{"formula": "Co3Rh4Ga", "sg": "Im-3m", "xc": "PBE", "total magnetic moment per atom [μB per atom]": 1.2}
{"formula": "Sc2Zr11Al3", "sg": "I4/mmm", "xc": "r2SCAN", "total magnetic moment per atom [μB per atom]": 0.0}
{"formula": "LiCoF6", "sg": "R-3, No. 148", "xc": "r2SCAN+U", "total magnetic moment per atom [μB per atom]": 0.0}
{"formula": "AsTeS", "sg": "P21/c, No. 14", "xc": "r2SCAN+D4", "total magnetic moment per atom [μB per atom]": 0.0}
{"formula": "VBeAl2", "sg": "P4/nmm, No. 129", "xc": "PBE", "total magnetic moment per atom [μB per atom]": 0.0}
{"formula": "SrAlF5", "sg": "P21, No. 4", "xc": "r2SCAN", "total magnetic moment per atom [μB per atom]": 0.0}
{"formula": "LiCa2Sb", "sg": "P63/mmc", "xc": "PBE", "total magnetic moment per atom [μB per atom]": 0.0}
{"formula": "NaTaF6", "sg": "Fm-3m, No. 225", "xc": "PBE", "total magnetic moment per atom [μB per atom]": 0.0}
{"formula": "YSeF", "sg": "P42/mmc", "xc": "r2SCAN", "total magnetic moment per atom [μB per atom]": 0.0}
{"formula": "Cs2TlPBr6", "sg": "Fm-3m, No. 225", "xc": "r2SCAN", "total magnetic moment per atom [μB per atom]": 0.0}
{"formula": "CsCr2F6", "sg": "P212121, No. 19", "xc": "r2SCAN+U", "total magnetic moment per atom [μB per atom]": 0.0}
{"formula": "Sc3Ru2Ag3Zn4", "sg": "P4/mmm, No. 123", "xc": "r2SCAN", "total magnetic moment per atom [μB per atom]": 0.0}
{"formula": "ReCoOs2Ir4", "sg": "P4/nmm, No. 129", "xc": "r2SCAN", "total magnetic moment per atom [μB per atom]": 0.0}
{"formula": "ScIn7", "sg": "Fm-3m", "xc": "r2SCAN", "total magnetic moment per atom [μB per atom]": 0.0}
{"formula": "LaCuTc2O6", "sg": "R32, No. 155", "xc": "r2SCAN+rVV10", "total magnetic moment per atom [μB per atom]": 0.0}
{"formula": "CsMnF4", "sg": "P4/mbm, No. 127", "xc": "r2SCAN+U", "total magnetic moment per atom [μB per atom]": 0.0}
{"formula": "AcSbP", "sg": "P4/nmm, No. 129", "xc": "r2SCAN", "total magnetic moment per atom [μB per atom]": 0.0}
{"formula": "RbCr2F6", "sg": "F222, No. 22", "xc": "r2SCAN+U", "total magnetic moment per atom [μB per atom]": 0.0}
{"formula": "RbPtPb3", "sg": "P63/mmc, No. 194", "xc": "r2SCAN+rVV10", "total magnetic moment per atom [μB per atom]": 0.0}
{"formula": "Ag2Re4O13", "sg": "P2/m, No. 10", "xc": "PBEsol", "total magnetic moment per atom [μB per atom]": 0.0}
{"formula": "Cs2CuInBr6", "sg": "Fm-3m", "xc": "r2SCAN", "total magnetic moment per atom [μB per atom]": 0.0}
{"formula": "MnPdGa", "sg": "P63/mmc, No. 194", "xc": "PBE", "total magnetic moment per atom [μB per atom]": 1.2}
{"formula": "K2CoI2Br2", "sg": "P-4", "xc": "r2SCAN+U", "remark": "the magnetic order is undecided", "total magnetic moment per atom [μB per atom]": 0.4}
{"formula": "ordered SrCd0.5Zn1.5", "sg": "Imm2, No. 44", "xc": "r2SCAN", "total magnetic moment per atom [μB per atom]": 0.0}
{"formula": "Rb3TiS3Br", "sg": "P63, No. 173", "xc": "r2SCAN+rVV10", "total magnetic moment per atom [μB per atom]": 0.0}
{"formula": "Sr(OH)Cl·2H2O", "sg": "Cm", "xc": "r2SCAN+rVV10", "total magnetic moment per atom [μB per atom]": 0.0}
{"formula": "Ga2TeS2", "sg": "I41md, No. 109", "xc": "r2SCAN", "total magnetic moment per atom [μB per atom]": 0.0}
{"formula": "Sr3Tm2S6", "sg": "R-3c", "xc": "HSE06", "remark": "4f moments left out", "total magnetic moment per atom [μB per atom]": 0.0}
{"formula": "HfFe4P2", "sg": "P42/mnm, No. 136", "xc": "r2SCAN", "total magnetic moment per atom [μB per atom]": 1.3}
{"formula": "Rb4BeP2", "sg": "R-3m, No. 166", "xc": "r2SCAN", "total magnetic moment per atom [μB per atom]": 0.0}
{"formula": "Ag2TeSe", "sg": "P212121", "xc": "PBE", "total magnetic moment per atom [μB per atom]": 0.0}
{"formula": "Co3FeSe8", "sg": "P2/m", "xc": "r2SCAN+rVV10", "total magnetic moment per atom [μB per atom]": 0.2}